Simulation summary

r²SCAN gives the Al-P pair (Al on Cu's site and P on Cu's site) in Cu (Fm-3m) (supercell size: 108 sites) (remark: this method missed its lab check on indium's pairs in Cu and Ag; may not be converged with the k-mesh) a binding energy (of the most stable configuration found, positive if they attract) of -0.004 eV.
PBEsol on rescaled r2SCAN geometries predicts that the H-O pair (interstitial H and interstitial O) in Al (Fm-3m) (108-site supercell, 2.64 Å apart, sharing 1 host neighbour, H beside 4 Al, O beside 4 Al) (remark: not checked against measurements; takes r2SCAN's k-mesh correction, which is too large for this functional) has a binding energy (positive if they attract) of 0.057 eV.